## Os3 Ru3 W2 (Pm, No. 6)
r2SCAN results
volume-normalized absorption cross section of a small nanosphere in water (400–700 nm): 7.3 μm²/μm³
volume-normalized absorption cross section of a small nanosphere in water (700–1350 nm): 3.9 μm²/μm³

## FeCoP2 (Pmn21)
r2SCAN results
volume-normalized absorption cross section of a small nanosphere in water (400–700 nm): 11 μm²/μm³
volume-normalized absorption cross section of a small nanosphere in water (700–1350 nm): 3.2 μm²/μm³

## Au7 Sn1 (C2/m, No. 12)
r2SCAN results
volume-normalized absorption cross section of a small nanosphere in water (400–700 nm): 23 μm²/μm³
volume-normalized absorption cross section of a small nanosphere in water (700–1350 nm): 2.5 μm²/μm³

## Ag6 Ga2 Sr1 (P4/mmm, No. 123)
r2SCAN results
volume-normalized absorption cross section of a small nanosphere in water (400–700 nm): 25 μm²/μm³
volume-normalized absorption cross section of a small nanosphere in water (700–1350 nm): 3.4 μm²/μm³